Q: What does r2SCAN+SOC give for intermetallic IrRhZnAl (space group No. 216)?
A: The DOS within ~0.2 eV of E_F is 0.245 states/eV per atom and the average Fermi velocity is 9.071 10⁵ m/s.

Q: What does SOGGA give for the (1 0 0) face of cesium platinum oxide (Cs₃PtO₄) (space group No. 139) (13.5 Å film)?
A: The DOS within ~0.2 eV of E_F is 1.491 states/eV per atom.